Mg4S2SeTe [P3m1, No. 156], neutral Te vacancy, 32-atom supercell, elemental reference states by GGA-PBE → E_form 2.8 eV
CdCl6Pb2 [P-31m, No. 162] by PET-OMat-S (machine-learned potential) → elastic modulus C44 14.87 GPa, ω_max(Γ) of the simulation cell 234.2 cm-1, Poisson's ratio (Hill) 0.349, polycrystalline longitudinal sound velocity 3.213 km/s, polycrystalline transverse sound velocity 1.546 km/s, θ_D^el 166.3 K
TaSi2 [I4/mmm], (101) surface, 9.1 Å film by GGA-PBE → mean nearest-neighbour distance 2.605 Å, vertical distance between the film's topmost and bottommost nuclei 7.713 Å, smallest interatomic separation 2.519 Å
CuGaInO4 [R3m, No. 160], neutral O vacancy (next to 1 Ga), 28-atom supercell by r²SCAN → cell spin magnetic moment 2.244 μ_B, maximum local spin moment 0.536 μ_B